First-principles data

formula; space group; case; method; remark; result
Si at the Σ5 (001) twist grain boundary in fcc Rh; -; one solute atom per 0.72 nm²; GGA-PBEsol; the same calculation in r2SCAN missed its lab check; segregation energy from a substitutional site in bulk Rh (negative if bound) (most stable site) -0.57 eV
bare TiN(100); -; "reaction [CH3O]* + Mo(PhEt)2 → [CH3O]Mo(PhEt)* + PhEt (Mo(PhEt)2 = bis(ethylbenzene)molybdenum) at a full inhibitor layer of trimethoxy(propyl)silane (bound by Si(nPr)(OMe)3 → SiC5H13O2* + CH3O*; 1.7 per nm²), less one molecule per cell,, 1.78 nm² cell"; rev-vdW-DF2//r2SCAN+rVV10; "not checked against measurements; its electronic state is in doubt"; "reaction energy (from the separated reactants to the adsorbed products) -1.22 eV; reaction energy (from the separated reactants to the separated products) -0.62 eV"
reaction Ni(iPr-dad)2(g) + 25/2 AlH(CH3)2(g) → NiAl(s) + 23/2 AlH2(CH3)(g) + 17/2 CH3CCH(g) + 4 HCN(g) + 12 H2(g); -; iPr-dad: 1,4-diisopropyl-1,4-diazabutadiene; RPBE//rev-vdW-DF2; this method missed its lab check, putting depositions too far uphill; "electronic reaction energy 29.37 eV; reaction free energy with each gas at 1 bar (200 °C) 10.47 eV; reaction free energy with each gas at 1 bar (300 °C) 7.36 eV; reaction free energy with each gas at 1 bar (400 °C) 4.27 eV"
the reaction Mo(acac)3(g) + 15/2 CH3CH(CH3)OH(g) → Mo(s) + 15/2 CH3C(CH3)O(g) + 2 CH3CHO(g) + 4 CO(g) + 7 CH4(g); -; acac: acetylacetonate; RPBE//rev-vdW-DF2; this method missed its lab check, putting depositions too far uphill; "electronic reaction energy 2.38 eV; reaction free energy with each gas at 1 bar (200 °C) -8.32 eV; reaction free energy with each gas at 1 bar (300 °C) -10.27 eV; reaction free energy with each gas at 1 bar (400 °C) -12.20 eV"
dissociative electron attachment to gas-phase CoH(CO)₄ yielding Co(CO)₄⁻ + H; -; -; ωB97M-V//ωB97X-D3(BJ); "not checked against measurements; far from the other functionals; the double hybrid and the other functionals disagree"; thermochemical threshold energy at 0 K 0.23 eV
cyclo[CH2CH2CH2CH2CH] adsorbed on Si-terminated ZrSi2(021) (axes c < a < b); -; -; r2SCAN+rVV10//rev-vdW-DF2; the same calculation in rev-vdW-DF2 missed its lab check; formation energy (against CH4(g) and H2(g)) 3.27 eV
zincblende BP; -; Hf_B center, q = +1, Hf relaxed off-site, no electron–phonon scattering, defect density 1e20 cm⁻³; HSE06 (partly with r2SCAN force constants) + T-matrix and Boltzmann transport; "the same calculation in r2SCAN missed its lab check on dopants that give free carriers; from a small supercell, whose images affect the defect strongly"; "mean phonon-defect scattering rate from the force-constant change alone (1.5 THz) 0.15 ns⁻¹; mean phonon-defect scattering rate from the force-constant change alone (2 THz) 0.48 ns⁻¹; mean phonon-defect scattering rate from the force-constant change alone (3 THz) 2.7 ns⁻¹; mean phonon-defect scattering rate from the force-constant change alone (4 THz) 10 ns⁻¹; mean phonon-defect scattering rate from the force-constant change alone (6 THz) 170 ns⁻¹; mean phonon-defect scattering rate from the force-constant change alone (8 THz) 170 ns⁻¹"
monoclinic ZrO2; P21/c; interstitial H next to interstitial O, charge -1, C1 symmetry, local vibrational mode: the 3rd highest of 3, a bend or wag of H across its bond to O; RPBE at r2SCAN's lattice; may lie within the host's longitudinal optical band; harmonic wavenumber 818 cm-1
one Ge atom filling a monovacancy 4.7 Å beneath the Al(111) surface; -; -; RPBE on rescaled rev-vdW-DF2 geometries; the same calculation in rev-vdW-DF2 missed its lab check on pure metals; substitution energy (Ge taken from solid Ge, Al returned to solid Al) 0.44 eV
Zn-doped anatase TiO₂ with 1 Zn substituting for Ti and 1 oxygen vacancy per 16 formula units; -; most stable configuration found, fully relaxed, Pm symmetry, ideal anatase axes, a ≤ b; r2SCAN+rVV10; not checked against measurements; "lattice constant a 3.751 Å; lattice constant b 3.801 Å; lattice constant c 9.710 Å; volume per formula unit 34.61 Å³; largest deviation of a cell angle from 90° 0.3 degrees"
gas-phase dissociative electron attachment e⁻ + GaMe2(O2CH) → GaMe(O2CH) + CH3⁻; -; -; PBE0-D3(BJ)//ωB97X-D3(BJ); not checked against measurements; thermochemical threshold energy at 0 K 3.31 eV
a Si dangling bond (backed by three N) near the interface of Si3N4 on the polar faces of Al0.25Ga0.75N; -; 1.0 Å into the amorphous Si3N4 from interface 2, the N face, (000-1), of Al0.25Ga0.75N against Si3N4, total charge 0, reaction: Si• + H2 → Si-H + H; r²SCAN; "one path at one site in one model; the products have a lower arrangement; not checked against measurements"; energy of the final state relative to the neutral dangling bond alone and H2 in the gas 0.56 eV
non-crystalline Ta₂O₅ with 4.7 surface OH groups per square nanometer; -; reaction O-H* + Ru(chd)(CO)3 → O-Ru(CO)3(chd·H)* (Ru(chd)(CO)3 = tricarbonyl(1,3-cyclohexadiene)ruthenium), surface cell area 1.27 nm², p = 10 Pa; transition-state theory on r2SCAN+rVV10; "this method missed its lab check on sticking probabilities; one patch of a glass that a learned potential made; the slab has a lower form; with estimated vibrations"; "Arrhenius activation energy of the reaction from the adsorbed state (250 °C) 1.35 eV; log10 of the prefactor of the reaction from the adsorbed state in s⁻¹ (250 °C) 11.6; log10 of the rate constant of the reaction from the adsorbed state in s⁻¹ (250 °C) -1.5; log10 of the forward rate per site in s⁻¹, ignoring the reverse reaction (250 °C) -6.0"
product complex of the gas-phase protolysis Ir(acac)(cod) + HCl → Ir(cod)Cl + Hacac; -; "singlet; Hacac: acetylacetone (enol), acac: acetylacetonate, cod: 1,5-cyclooctadiene"; ωB97X-D3(BJ); -; "Ir-O distance (bond that the reaction breaks) 2.14 Å; Ir-O Mayer bond order (bond that the reaction breaks) 0.25; H-Cl distance (bond that the reaction breaks) 4.16 Å; H-Cl Mayer bond order (bond that the reaction breaks) 0.00; Ir-Cl distance (bond that the reaction forms) 2.34 Å; Ir-Cl Mayer bond order (bond that the reaction forms) 0.74"
Ga2O3; C2/m; β-gallia-type structure, axes b < c < a, β = 104°, in biaxial tension in (100), equal strains in the plane, free along its normal; r²SCAN; past the first instability in r2SCAN; "strain normal to the plane (at 8% biaxial strain) -8.5 %; strain normal to the plane (at 8.6% biaxial strain) -8.7 %; strain normal to the plane (at 9% biaxial strain) -8.8 %; strain normal to the plane (at 9.2% biaxial strain) -8.9 %; strain normal to the plane (at 9.5% biaxial strain) -8.9 %; strain normal to the plane (at 10% biaxial strain) -8.8 %"
GaN in the flat-layer P6_3/mmc-type hexagonal structure (planarity imposed), 8.33% of cation sites occupied by Lu; -; Ga₄₄Lu₄N₄₈ SQS supercell, one configuration, coherent with wurtzite (0001) at -3% biaxial strain; r²SCAN; not checked against measurements; energy relative to the wurtzite film 608.2 meV per formula unit
solid Sc(C5HMe4)2(BH4) (C5HMe4 has SMILES Cc1c(C)c(C)[cH-]c1C); -; crystal of discrete molecules packed in P21/c, 4 f.u. in the primitive cell; rev-vdW-DF2; "this method missed its lab check on differences between like compounds; this functional's sublimation energies depend on the pseudopotentials"; "static sublimation energy (no vibrations) 133.3 kJ/mol; sublimation enthalpy at 298 K (estimated as the static energy minus 2RT) 128.4 kJ/mol; energy to separate the crystal into unrelaxed molecules 137.4 kJ/mol; energy change of a free molecule on relaxing from its shape in the crystal -4.1 kJ/mol"
c-BN; -; F_N center, q = +2, n_def = 1 × 10²⁰ cm⁻³, no scattering by free carriers; PBEsol (partly with r2SCAN force constants) + T-matrix and Boltzmann transport; "the same calculation in r2SCAN missed its lab check on dopants that give free carriers; the defect's scattering is probably a little low"; lattice thermal conductivity at 300 K (with only the defect's force-constant change) 469 W/(m K)
fluorite CaF₂; -; Hᵢ-Fᵢ pair, charge 0, atom: Ca with 9 F at 2.29 to 2.85 Å and 1 H at 2.43 Å, 2.4 Å from the defect; HSE06 ΔSCF on r2SCAN geometries; such values missed their lab check, which had only other elements; core-level Ca 2p binding-energy shift (relative to the perfect crystal) 0.24 eV
the aqueous cleavage of the Hf-O bond of Hf(OH)3-OHf(OH)3 (a cluster model of HfO2) by H2O2 (keeping its O-O bond); -; 3 further explicit waters, etchant at 1 mol/L, an alternative to the lowest path found, a path on which the metal first binds the new group; ωB97M-V/SMD//B3LYP-D4; "this method missed its lab check; the metal has fewer neighbors than in many solids, so may react far more easily than its film; the metal may hold too few waters; ωB97M-V's barriers on metals are below measured ones; forms with a further bridge, which can be much lower, were left out"; Gibbs energy barrier at 25 °C (largest rise from the reactants or any minimum reached first) 68.5 kJ/mol
gaseous Sb(NMe2)2; -; name: bis(dimethylamido)antimony; ωB97M-V without VV10//ωB97X-D3(BJ); -; dipole moment 0.20 D
low-density a-InGaZnO₄ (ρ = 4.75 g/cm³); -; "Ga atom (bonded to 4 O; 3.72 Å from the defect) at an O vacancy holding two H (charge 0; as two H on metals; the missing O was bonded to 2 In, 1 Ga and 1 Zn; nearest metals In at 2.0 Å, Ga at 2.3 Å, In at 2.5 Å, Zn at 2.5 Å and Zn at 3.4 Å)"; r²SCAN; "such values missed their lab check; a learned potential made the glass"; "quadrupole coupling C_Q of ⁷¹Ga -25.2 MHz; field-gradient asymmetry η 0.65"
CoSi; #198; Ge_Co center; GGA-PBEsol; "not checked against measurements; may not be converged with the cell's size"; "formation energy relative to that of Ge's most stable site (extreme Co-rich limit, where a native defect costs no energy) 5.20 eV; formation energy relative to that of Ge's most stable site (extreme Si-rich limit, where a native defect costs no energy) 1.12 eV; formation energy relative to that of Ge's most stable site (chemical potentials midway between their two extremes) 3.16 eV"
beta-Si₃N₄; -; Ptᵢ center, charge +1, spin 1/2, about Ci symmetry, nucleus: Pt with 6 N at 2.40 to 2.67 Å, part of the defect and with the most spin; DD-PBE0 on HSE06 geometries; "transition-metal guests' couplings missed their lab check; the orbital term is left out, and may be large"; axial ¹⁹⁵Pt hyperfine coupling b (A∥ = a + 2b) -275 MHz